VSi₂ (space group P6₂22, hexagonal), Fᵢ by r²SCAN (remark: not checked against measurements) -> E_f − E_f,min for F sites, V-rich limit bounded by zero native defect formation energy 1.60 eV, E_f − E_f,min for F sites, Si-rich limit bounded by zero native defect formation energy 2.68 eV, E_f − E_f,min for F sites at mid-range chemical potentials 0.93 eV
HNEt2 adsorbed on Ru(0001), with a full layer of H in fcc hollows, coverage 0.99 per nm², intact by vdW-DF2 (remark: not checked against measurements) -> electronic adsorption energy ΔE_ads, exothermic negative -0.44 eV
non-crystalline SiOₓ of composition x = 1.5 (Si₄₄O₆₆ cell), reaction Si-O + HF → Si-F + H-O of one molecule with one Si-O bond, at one 1.63 Å bond picked as typical, with the attacked Si bonded to 3 O and 1 Si, and the leaving O to 2 Si at an angle of 137° to the bond by transition-state theory on r2SCAN+rVV10 (remark: not checked against measurements; the glass is a bond-switching model; no tunnelling or back reaction) -> pre-exponential factor including the ZPE term at 25 °C (log10 of the value in s⁻¹) 12.2, base-10 logarithm of the unimolecular rate constant in s⁻¹ for reaction of the pre-reactive complex at 400 °C 0.8, log10(r/s⁻¹) for the per-bond rate r at 400 °C and an equilibrium gas pressure of 1 bar -1.9, pre-exponential factor including the ZPE term at 400 °C (log10 of the value in s⁻¹) 12.0, base-10 logarithm of the unimolecular rate constant in s⁻¹ for reaction of the pre-reactive complex at 900 °C 5.5, log10(r/s⁻¹) for the per-bond rate r at 900 °C and an equilibrium gas pressure of 1 bar 1.3
Mo(110) with subsurface interstitial C, 1.8 C atoms/nm², most stable site up to 2.15 Å deep by rev-vdW-DF2 -> max. host atom displacement 0.73 Å, host-lattice strain energy 1.42 eV
amorphous multicomponent oxide with In, Ga and Zn cations in a mole ratio of 5:1:3, Zn atom (bonded to 4 O; 2.52 Å from the defect) at interstitial H (charge -1; as a hydroxyl; nearest metals Zn at 2.5 Å, Zn at 2.6 Å, Zn at 2.6 Å, In at 2.9 Å and In at 2.9 Å) by LAK on r2SCAN geometries (remark: such values missed their lab check; a learned potential made the glass; metals trap two of the electrons, and in HSE06 such forms are almost never as stable as charge +1; includes a lasting rearrangement of the glass) -> ⁶⁷Zn quadrupole coupling constant (C_Q) 21.4 MHz
amorphous InGaZnO4 (cooled at 270 K/ps), Ga atom (bonded to 5 O; 3.72 Å from the defect) at interstitial H (charge -1; as H on metal; nearest metals Zn at 1.7 Å, In at 1.9 Å, Zn at 2.6 Å, Ga at 2.8 Å and Ga at 3.0 Å) by LAK on r2SCAN geometries (remark: such values missed their lab check; a learned potential made the glass; usually not the lowest form at this charge) -> ⁷¹Ga quadrupole coupling constant (C_Q) -10.1 MHz
amorphous multicomponent oxide with In, Ga and Zn cations in a mole ratio of 1:3:2, O atom (neighbours Ga at 1.86 Å (which has 3 O), Zn at 2.00 Å (4 O), Zn at 2.10 Å (5 O), In at 2.19 Å (5 O); 2.54 Å from the defect) at an O vacancy (charge +1; the missing O was bonded to 2 Ga and 1 Zn; nearest metals Ga at 1.8 Å, Ga at 1.8 Å, Zn at 2.1 Å, Ga at 2.9 Å and Zn at 3.5 Å) by LAK on r2SCAN geometries (remark: a learned potential made the glass; this form is never the stable one in HSE06) -> N_s↑ − N_s↓ in the atom's PAW sphere 0.004 electrons, p-projected spin density integrated over the atomic PAW sphere 0.075 electrons
S solute at the Σ9 (111)/(1̄1̄5)[11̄0] asymmetric tilt GB in fcc Cu, one solute atom per 1.00 nm² by r²SCAN (remark: not checked against measurements) -> surface binding energy of the solute relative to a substitutional site in bulk Cu, negative for binding, for the site inherited from the cleaved boundary -2.14 eV
dehydrated amorphous SiO₂ with strained, exposed Si sites and 1.4 free OH/nm², surface O atom (bonded to 2 Si, and to Al of the adsorbate; 0.6 Å below the adsorbate-free surface's top heavy atom) beside intact adsorbed AlMe2Cl, coverage 0.69 per nm² by PBEsol ΔSCF on r2SCAN+rVV10 geometries (remark: its lab check passed, but had no case like this; one small patch, and a learned potential made the glass; the surface is metastable, as it has a lower form; at best metastable, as a reacted form is lower) -> E_B(O 1s) (adsorbate-free surface E_vac = 0, calibrated to one experimental line) 537.91 eV, O 1s CLS relative to the substrate component -0.27 eV
outward O diffusion at NiSi(111) (Ni/Si termination), axes b < a < c, 1.3 O atoms/nm², from its most stable site up to 2.15 Å deep to that on the surface by RPBE on rescaled rev-vdW-DF2 geometries (remark: not checked against measurements; a host atom moved far off its site; metastable, as a structure with a displaced host atom lies over 1 eV lower; the saddle leads to a state with a displaced host atom) -> overall activation energy (no ZPE) 0.06 eV
CuAl₂ (space group I4/mcm, tetragonal), vacancy-mediated Sn diffusion, on Al's site, paired with a vacancy of Al by r²SCAN -> Bader charge on Sn in the most stable configuration -0.22 e, local magnetic moment on Sn in the most stable configuration 0.0 μ_B, defect relaxation volume in the ground state 4.7 Å3, closest Sn-Cu contact in the lowest-energy structure 2.60 Å, closest Sn-Al contact in the lowest-energy structure 2.81 Å
gas-phase EI fragmentation In(O₂CH) + e⁻ → [O₂CH]⁺ (rearrangement ion) + In + 2e⁻ by CCSD(T)//ωB97X-D3(BJ) (remark: not checked against measurements) -> 0 K thermochemical limit for the reaction 12.03 eV
gas-phase protolysis Ni(acac)2 + HCl → Ni(acac)Cl + Hacac, Hacac: acetylacetone (enol), acac: acetylacetonate by ωB97X-D3(BJ) -> length of the new nickel–chlorine bond in the first reaction product 2.12 Å, Ni-Cl Mayer BO (bond formed, product 1) 1.01, Hirshfeld atomic charge of nickel in product 1 0.41 e, distance between the newly bonded H and O atoms in the second product 1.01 Å, H–O Mayer bond order in the second product (new bond) 0.86
rutile TiO₂ (space group P4₂/mnm, tetragonal), Ir_{Ti}, with the pure elements as reservoirs by HSE (remark: a hybrid suits this metal reservoir poorly; not checked against measurements) -> formation energy ΔE_f with the Fermi level at the center of the bandgap 7.62 eV, equilibrium charge state for a mid-gap Fermi level 0.00 e, formation energy in the +3 charge state with the Fermi level at the valence band maximum 4.70 eV, formation energy in the +2 charge state with the Fermi level at the valence band maximum 5.08 eV, formation energy in the +1 charge state with the Fermi level at the valence band maximum 6.08 eV, formation energy in the 0 charge state with the Fermi level at the valence band maximum 7.62 eV
non-crystalline HfO₂ with 6.7 F atoms per square nanometre, reaction HfI* + F* + SiI4(g) → HfI2* + SiFI3(g) at a top Hf atom (originally bonded to 5 F and 1 O), 1.19 nm² cell by HSE06-D3(BJ)//r2SCAN+rVV10 (remark: not checked against measurements; a state may be metastable; one patch of a glass that a learned potential made; the surface is metastable, as it has a lower form) -> reaction energy of the ligand's uptake -0.15 eV
gaseous Ru(allyl)Cl(CO)3, name: (allyl)tricarbonylchlororuthenium by ωB97M-V without VV10//ωB97X-D3(BJ) (remark: not checked against measurements) -> mean static electronic polarizability ⟨α⟩ 19.1 Å3
a free-standing (100) film of 6 cation layers cut from body-centred tetragonal (P42/mnm) ZnO, indexed on a 5.5 × 5.5 × 3.3 Å cell, bare by r2SCAN+rVV10 (remark: not checked against measurements) -> γ_surf (mean of both faces) 0.9 J/m^2, total energy with respect to the bulk wurtzite structure (space group P63mc) 248.2 meV per cation, energy of the crystal that it was cut from relative to the bulk wurtzite (P63mc) phase 76.7 meV per cation, vacuum-level difference ΔE_vac between the two sides (absolute value) 0.01 eV
oxidative addition PtCl₂(CO)₂(g) + HI(g) → PtHCl₂I(CO)₂(g) by ωB97M-V//ωB97X-D3(BJ) -> Eckart tunnelling correction κ for the highest-energy TS at 100 °C 1.1, Eckart tunnelling correction κ for the highest-energy TS at 200 °C 1, Eckart tunnelling correction κ for the highest-energy TS at 300 °C 1, Eckart tunnelling correction κ for the highest-energy TS at 400 °C 1
atomic Br adsorbed on Al-terminated γ-TiAl(110) by detailed balance with unit sticking on RPBE//rev-vdW-DF2 (remark: the same calculation in rev-vdW-DF2 missed its lab check on binding energies) -> log₁₀ of the desorption rate coefficient in s⁻¹ at 200 °C -14.8, log₁₀ of the desorption rate coefficient in s⁻¹ at 300 °C -9.8, log₁₀ of the desorption rate coefficient in s⁻¹ at 400 °C -6.3
a Si dangling bond (backed by two O and one Si) near the interface of SiO2 on Si(001) (model 2), 0.9 Å into the amorphous SiO2 from interface 1, total charge 0, reaction: Si-H + H′2 → Si-H′ + HH′ by r²SCAN (remark: one path at one site in one model; only H's modes are counted; the same calculation in HSE06 missed its lab check) -> ZPE(TS) − ZPE(initial state), H isotope 0.015 eV, change in forward barrier height due to zero-point energy, deuterated 0.011 eV, ΔZPE of the reverse barrier with hydrogen 0.044 eV, zero-point energy correction to the reverse barrier for deuterium 0.031 eV, zero-point energy contribution to ΔE of reaction, with hydrogen -0.028 eV, reaction ZPE change, products minus reactants, with D -0.020 eV
Ge(OH)₂F-OSiH₃ in water, before any attack on the bond shown by the dash by B3LYP-D4/C-PCM -> r(Ge–O_leaving) 1.743 Å
L12 NbRu₃ (space group Pm3̄m, cubic), r2SCAN structure by r2SCAN + SOC + Boltzmann transport with a constant mean free path (remark: the same calculation in r2SCAN missed its lab check) -> single-band carrier concentration at 295 K from the absolute value of the mean R_H 7.89 ×10²² cm⁻³, Hall mobility μ_H at 295 K per nanometer of mean free path 1.61 cm2/V·s
(2×2) phase of fcc-site O on Ir(111) at 1/4 ML coverage, Si atom (bonded to 3 Cl and Si; one of 2 alike) of intact adsorbed Si2Cl6, coverage 0.98 per nm² by RPBE ΔSCF on r2SCAN+rVV10 geometries (remark: not checked against measurements; at best metastable, as a reacted form is lower) -> Si 2p3/2 CLS (reference: Si bonded to 3 Cl and Si in Si₂Cl₆ gas, adsorbate-free surface WF added) -1.05 eV
H-phase Ti₂CS, r2SCAN structure by LAK + Boltzmann transport with a constant mean free path (remark: not checked against measurements) -> Δρ_⊥/ρ_0 (orbital, averaged over three axes, Bλ = 100 T·nm) 4.6 %, Δρ_⊥/ρ_0 (orbital, averaged over three axes, Bλ = 1000 T·nm) 110 %, orbital Δρ/ρ (B ∥ I, three-axis average, Bℓ = 100 T nm) 2.4 %, orbital Δρ/ρ (B ∥ I, three-axis average, Bℓ = 1000 T nm) 33 %